First-principles data

B4COTi4 in R3m
functional: r2SCAN
density: 4.79 g/cm³
energy above competing phases: 30 meV/atom
cohesive energy: 6.80 eV/atom
states at Fermi level: 0.20 per eV per atom

actinium sesquioxide in C2/m
functional: HSE06
calculated band gap: 4.67 eV

BaSi4Sr in P-3m1
functional: r2SCAN
volume: 24.5 Å³ per atom

OsTa3 in Pm-3n
functional: r2SCAN
formation energy: -0.37 eV per atom

Ga2Se2Te2Zn in C2
functional: r2SCAN+rVV10
volume: 27.0 Å³ per atom

AgIn2NaO4 in P6_3/mmc
functional: r2SCAN
remark: without LO-TO splitting
highest zone-center phonon: 646 cm⁻¹

NaNbO5Si in Pnma
functional: r2SCAN
volume: 12.5 Å³ per atom

O12Pb6U in R3
functional: r2SCAN
magnetic moment: 0.00 μB per atom